(001)-oriented monoclinic HfO₂ on amorphous SiO₂, O atom (bonded to 2 Si at 1.63 Å with an angle of 135°; 4.0 Å from the defect's centre; 4.5 Å into the amorphous SiO2 from the other interface) at interstitial H (charge +1; 6.7 Å into the amorphous SiO2 from the interface) in a stack by HSE06 (remark: one small model of the interface) -> intrinsic-atomic-orbital (IAO) charge of O (ground state) -0.91 e
zinc blende GaSb (space group F-43m), Zn at an interstitial site, N_defect = 1E+20 cm-3, zero defect charge by PBEsol (partly with r2SCAN force constants) + T-matrix and Boltzmann transport (remark: the same calculation in r2SCAN missed its lab check; from a small supercell, whose images affect the defect strongly; the host's gap nearly or wholly closes in this functional) -> lattice thermal conductivity at 300 K (with only the defect's force-constant change, as if it had no mass) 16.1 W/(m K)